Calculated properties

Compound, Symmetry, Functional, Result
Ca2ScPt4Si3, P-4m2, r²SCAN, unscreened plasma energy of the conduction electrons 3.60 eV; lowest of the three principal unscreened plasma energies 2.73 eV; lowest-energy plasmon 15.31 eV; localized surface plasmon resonance quality factor −ε1/ε2 at 633 nm 0.27; solar-weighted absorptance of an optically thick sample 43 %; visible light transmission (VLT) through a 10 nm film 40 %
Sc4IrPt3, Pmmm, r²SCAN, unscreened plasma energy of the conduction electrons 6.59 eV; lowest of the three principal unscreened plasma energies 5.96 eV; lowest-energy plasmon 2.61 eV; width of the transparent window on the high-energy side of the plasmon 0.00 eV; localized surface plasmon resonance quality factor −ε1/ε2 at 633 nm 0.92; solar-weighted absorptance of an optically thick sample 35 %